Computed values

## Lu$_2$Sc$_2$S$_3$O$_4$ [Amm2, orthorhombic]
DFT-HSE06 results
mean distance from Sc to its 4 nearest neighbours: 2.100 Å

## ZnScInSSe₃ [P1, #1]
DFT-HSE06 results
mean distance from Sc to its 4 nearest neighbours: 2.550 Å

## ScGaAu$_2$O$_6$ [P2/m, monoclinic]
DFT-r2SCAN results
mean distance from Sc to its 4 nearest neighbours: 2.018 Å
mean distance from Ga to its 4 nearest neighbours: 1.943 Å

## LiScSSe [Cc, monoclinic]
DFT-HSE06 results
mean distance from Sc to its 4 nearest neighbours: 2.506 Å